First-principles data

Q: What does SOGGA give for a (001) slab of Ag2PO4 (Fddd) (14.8 Å film) (remark: doubtful: it includes the strain energy of another functional's geometry)?
A: The E_surf is 0.8 J/m².

Task: estimate the r2SCAN+SOC result for a (001) slab of SnCuNb (Pnma) (11.8 Å film) (remark: doubtful: it includes the strain energy of another functional's geometry).
Answer: E_surf 1.6 J/m²

Q: What does r2SCAN+D3(BJ)-ATM give for a (010) slab of Ga2In3P2As3 (Cm) (6.2 Å film)?
A: The E_surf is 0.8 J/m².

Task: estimate the HSE06 hybrid DFT result for a (11-20) slab of CdPb3Te4 (R-3m) (6.7 Å film).
Answer: E_surf 0.3 J/m²

Task: estimate the r2SCAN+D3(BJ)-ATM result for a (100) slab of MoNb5Ti2 (I4/mmm) (9.1 Å film).
Answer: E_surf 2.4 J/m²

Q: What does HSE06 hybrid DFT give for a (110) slab of CoTa8 (I4/mmm) (6.8 Å film) (remark: doubtful: it includes the strain energy of another functional's geometry)?
A: The E_surf is 2.9 J/m².

Q: What does HSE06 hybrid DFT give for a (010) slab of Cu2Cs2SSe (Amm2) (10.7 Å film)?
A: The E_surf is 0.2 J/m².

Q: What does r2SCAN+rVV10 give for a (010) slab of GaNi2La2 (C2/c) (11.0 Å film)?
A: The E_surf is 1.3 J/m².

Task: estimate the r2SCAN meta-GGA result for the (010) surface of La3Au2Si4 (C2/m) (8.5 Å film).
Answer: E_surf 1.2 J/m²

Task: estimate the r2SCAN+SOC result for a (110) slab of Cu6Ag (Immm) (6.3 Å film) (remark: doubtful: it includes the strain energy of another functional's geometry).
Answer: E_surf 1.4 J/m²

Q: What does rMS-RPBEl give for a (11-20) slab of Al2In3N2P3 (R3m) (7.6 Å film) (remark: doubtful: it includes the strain energy of another functional's geometry)?
A: The E_surf is 0.6 J/m².

Q: What does GGA-PBEsol give for a (10-10) slab of CdPdCe (P-62m) (13.1 Å film)?
A: The E_surf is 1.3 J/m².